formula  symmetry  case  functional  remark  result  measured
Sr2Ca3Ni2  C2/m  -  r²SCAN  -  formation energy 0.05 eV/atom  -
Ca3Hf2Se7  I4/mmm  -  BLYP  doubtful: it includes the strain energy of another functional's geometry  formation energy -1.53 eV/atom  -
ordered SrMgSi₀.₅Ge₀.₅  Pmc2₁, #26  -  r²SCAN  -  onset of strong absorption (10 per μm) 1.460 eV; reflectance at 589 nm 50.79 %; extinction coefficient at 589 nm 2.372; refractive index at 193 nm 0.831; extinction coefficient at 193 nm 1.808  -
MgZn₂O₃  P3m1, #156  uniaxially strained by +2.4% along [11-20]  r²SCAN  -  static dielectric constant 7.9  -
wurtzite ZnTe  P63mc  -  LDA (VWN)  -  mean electron effective mass 0.07 m_e  ZnTe (cubic (Td), F-43m): electron mass 0.12 m_e (single crystal)
C₄H₁₀Se  P2₁, #4  under an applied pressure of 2 GPa  optB88-vdW  -  hole mass (harmonic mean over directions) 4.373 m_e  -
In₄Al₃As₆Sb  R3m, #160  -  SOGGA  -  volume 26.5 Å³/atom  -
AgInCdSiSe₄  I-4, #82  -  GGA-PBEsol  -  density 5.030 g/cm³; mean distance to the nearest neighbour 2.622 Å; lattice constant a 6.074 Å; lattice constant c 12.15 Å; mean distance from the In site to its 4 nearest neighbours 2.619 Å  -
TiWCSi  R3m  +2.4% biaxial strain in the (0001) plane  PBEsol+DMFT  -  largest lasting moment of a d shell in the paramagnet 0.087 μB; largest instantaneous moment of a d shell 1.567 μB; mass enhancement of the quasiparticles 1.062  -
RbZrBr₃  P6₃/mmc, #194  -  GGA-PBEsol  doubtful: the cells may be in different spin or electronic states, so their differences needn't come from the stated change  lattice constant c 5.740 Å  -
Ag2Te  Cmcm  -  HSE06  doubtful: it relaxed to a cell whose proportions differ from the given one's by over 8%  elastic Debye temperature 112.8 K  Ag2Te (α, monoclinic, P21/c): Debye temperature 150 K (80 K)
ordered Zr₀.₅Ti₀.₅GeO₄  I-4, #82  +1.2% isotropic strain within the (001) plane  optB88-vdW  -  theoretical band gap 2.58 eV  -
Fe₃GaN  Cmcm, #63  -  HSE06  -  net magnetic moment 1.90 μB/atom  -
YScTaNbO₈  P2, #3  [100] axis strained by +3%, remaining dimensions unchanged  r²SCAN  -  energy relative to the unstrained cell 9.292 meV/atom; uniaxial stress, positive in tension 8.481 GPa  -
Ni₃B₂  Immm, #71  uniaxially strained by -2% along [001]  GGA-PBEsol  -  volume 8.3 Å³/atom  -
Zr₂ScFe₂Cu  I4mm, #107  +3.6% isotropic strain within the (110) plane  GAM  -  density of states within about 0.4 eV of the Fermi level 0.870 states/eV per atom  -
C₁₉H₁₅NO₆S₄  P-1, #2  under an applied pressure of 0.5 GPa  r2SCAN+D3(BJ)  doubtful: the cell isn't fully relaxed; without LO-TO splitting  highest zone-center phonon frequency 3211 cm-1  -
Zr2TiVS8  P-3m1  at 1 GPa  HSE06+D3(BJ)  -  theoretical band gap 0.00 eV  -
MgZnO2  I-42d  -  DD-RSH-CAM  -  theoretical band gap 5.36 eV  Mg0.5Zn0.5O (alloy): band gap 4.5 eV (film)
Al₇P₂Bi₃Sb₂  Cm, #8  -  r²SCAN  -  density 4.831 g/cm³; mean distance to the nearest neighbour 2.548 Å; lattice constant a 30.52 Å; lattice constant b 4.269 Å; lattice constant c 6.035 Å; β of the conventional cell 101.4 °  -
Al₆Se₅S  P3m1, #156  -  HSE06+D3(BJ)  -  theoretical smallest direct gap 3.021 eV  -
CdBe4S2Se3  I-4m2  -  r²SCAN  -  theoretical smallest direct gap 2.669 eV  -
spinel ZnTi₂O₄  -  -  GFN1-xTB (tight binding)  -  density of states within about 0.4 eV of the Fermi level 1.288 states/eV per atom  -
CdGeGa2O5  P3m1  -  revM11  -  theoretical smallest direct gap 7.314 eV  -
BiN₂F₅  Immm, #71  -  rev-vdW-DF2  doubtful: two programs disagree under rev-vdW-DF2  volume 17.9 Å³/atom  -
ordered Ba₀.₅Sr₀.₅AuSF  P4mm, #99  -  LDA  without LO-TO splitting  highest zone-center phonon frequency 313 cm-1  -
HgAt₂  I-42d, #122  -  PET-MAD-S 1.6 (machine-learned potential)  -  lowest optical phonon at the zone centre (negative if imaginary) 17.73 cm⁻¹  -
Hf₂Ni₂Au  P4/mbm, #127  -3% isotropic strain within the (100) plane  r²SCAN  -  density of states within about 0.2 eV of the Fermi level 0.472 states/eV per atom; mean in-plane stress, positive in tension -9.619 GPa  -
SnNb₂O₆  C2/c, #15  uniaxially strained by -1.2% along [100]  GGA-PBEsol  -  hole mass (harmonic mean over directions) 0.841 m_e; energy relative to the unstrained cell 0.903 meV/atom; uniaxial stress, positive in tension -1.583 GPa  -
ordered In₀.₂₅Ga₀.₇₅P₀.₅Sb₀.₅  Cmm2, #35  uniaxially strained by +1.5% along [100]  r²SCAN  -  theoretical smallest direct gap 0.239 eV  -
CaCo3CuB  P6/mmm  -  LDA  -  density of states within about 0.4 eV of the Fermi level 1.150 states/eV per atom; spin polarisation near the Fermi level -53.83 %; largest spin moment on one atom 0.764 μB  -
PtAl  P6₃/mmc, #194  -  GGA-PBEsol  -  bulk modulus 160 GPa  -